Computed values

compound & system & method & remark & energy of a shear domain wall (Frenkel-Kontorova model) [eV/nm] & energy of a tensile domain wall (Frenkel-Kontorova model) [eV/nm] & width of a tensile domain wall (Frenkel-Kontorova model) [nm] \\
\hline
bilayer MoSSe along the AbA BcB → AbA CaC sliding path (bottom layer S-Mo-Se, top layer Se-Mo-S, read upward) & at 8 GPa vertical pressure, sites listed from the bottom up, capitals for anions & DFT (LDA) & not checked against measurements & 1.978 & 3.163 & 2.98 \\